Simulation summary

r2SCAN run on LiGa(SO4)2 (space group C2/m, monoclinic) finished: zz component of the Li electric-field-gradient tensor in its principal axis system = -0.191 ×10²¹ V/m², EFG asymmetry parameter η at the Li site = 0.11, modulus of the lithium nuclear quadrupole coupling e²Qq/h = 0.185 MHz, highest zero-field quadrupole resonance frequency of the Li nuclei = 0.093 MHz, zz component of the Ga electric-field-gradient tensor in its principal axis system = -3.07 ×10²¹ V/m², EFG asymmetry parameter η at the Ga site = 0.43
r2SCAN+U run on CuCdPtO4 (space group Imma) finished: zz component of the Cu electric-field-gradient tensor in its principal axis system = -14.5 ×10²¹ V/m², EFG asymmetry parameter η at the Cu site = 0.17, modulus of the copper nuclear quadrupole coupling e²Qq/h = 77.2 MHz, highest zero-field quadrupole resonance frequency of the Cu nuclei = 38.8 MHz, zz component of the Cd electric-field-gradient tensor in its principal axis system = 2.97 ×10²¹ V/m², EFG asymmetry parameter η at the Cd site = 1